DFT results

Q: What does r2SCAN give for Ti5Mn2Ga (I4/mmm)?
A: The electrons per atom (filled shells, Ga 4p) is 2.9 and the band centre from the Fermi level (filled shells, Ga 4p) is -2.43 eV.

Task: estimate the r2SCAN result for Sr2Bi2O5 (Ima2).
Answer: mean Bader charge (Sr) 1.60 e, mean Bader charge (Bi) 1.74 e and mean Bader charge (O) -1.34 e

Q: What does r2SCAN give for Ca2Pt3ZnSi4 (P-4m2, No. 115)?
A: The nearest neighbours (Pt–Si) is 2.40 Å, the nearest neighbours (Zn–Si) is 2.50 Å and the nearest neighbours (Ca–Si) is 3.15 Å.

Task: estimate the r2SCAN result for CaRhAs2 (P4/nmm, No. 129).
Answer: electrons per atom (filled shells, Rh 4d) 8.2, band centre from the Fermi level (filled shells, Rh 4d) -3.51 eV, electrons per atom (filled shells, As 4s) 1.7, band centre from the Fermi level (filled shells, As 4s) -11.25 eV, electrons per atom (filled shells, As 4p) 3.8 and band centre from the Fermi level (filled shells, As 4p) -3.44 eV

Q: What does HSE06 give for C7H8AgN3O4 (P-1, No. 2)?
A: The computed band gap is 2.52 eV.

Q: What does r2SCAN give for NaCu6InO8 (Pm-3, No. 200)?
A: The mean spins with what they induce (Cu) is 0.73 μB.

Task: estimate the r2SCAN+U result for TlPuO(AsO4) (C2/c, No. 15).
Answer: mean Bader charge (Tl) 0.80 e, mean Bader charge (Pu) 2.54 e, mean Bader charge (As) 2.84 e and mean Bader charge (O) -1.24 e

Q: What does r2SCAN give for SbO(PO4) (C2/c, No. 15)?
A: The energy above hull is 0.0 meV/atom, the cohesive energy is 4.82 eV/atom, the density is 4.43 g/cm³ and the formation energy with spin-orbit coupling is -1.933 eV/atom.

Task: estimate the r2SCAN result for Ba2Pt4In3Bi (P-4m2).
Answer: volume 25.0 Å³/atom

Task: estimate the r2SCAN+rVV10 result for ZrGeTeSe3 (Cmc21).
Answer: field gradient Vzz (Zr) -2.82 ×10²¹ V/m², field gradient's asymmetry (Zr) 0.15, quadrupole coupling size (Zr) 12.0 MHz, highest NQR line (Zr) 3.59 MHz, field gradient Vzz (Ge) -13.3 ×10²¹ V/m² and field gradient's asymmetry (Ge) 0.12

Q: What does r2SCAN+rVV10 shifted to the HSE06 gap give for CsTlTcBr6 (C2)?
A: The computed onset above band gap is 0.01 eV, the onset of direct absorption at 10 per μm is 2.37 eV, the direct absorption at 589 nm is 0.00 per μm and the efficiency of an ideal solar cell 0.5 μm thick by direct absorption is 15.1 %.

Q: What does r2SCAN+rVV10 give for ZrH2Cl3 (P63/mmc, No. 194)?
A: The unscreened plasma energy of free electrons is 2.47 eV, the least unscreened plasma energy over polarisations is 0.18 eV, the lowest plasmon is 2.30 eV, the interband onset is 0.35 eV, the width of clear window above plasmon is 2.71 eV and the sunlight absorbed by an opaque piece is 72 %.

Q: What does r2SCAN give for La3NiAl2O9 (P-3m1, No. 164)?
A: The mean spins with what they induce (Ni) is 1 μB.

Q: What does r2SCAN give for Ba2Pd4Zn3Ga (P-4m2, No. 115)?
A: The electrons per atom (filled shells, Ga 4s) is 1.5, the band centre from the Fermi level (filled shells, Ga 4s) is -6.11 eV, the electrons per atom (filled shells, Ga 4p) is 2.4 and the band centre from the Fermi level (filled shells, Ga 4p) is -2.78 eV.

Task: estimate the r2SCAN result for SnB2S4 (Cccm, No. 66).
Answer: electron mass (along c) 0.62 m_e, electron mass (along a) 0.90 m_e and electron mass (along b) 1.4 m_e

Task: estimate the r2SCAN result for Sc6PtP2Se3 (C2/m, No. 12).
Answer: formation energy -1.70 eV/atom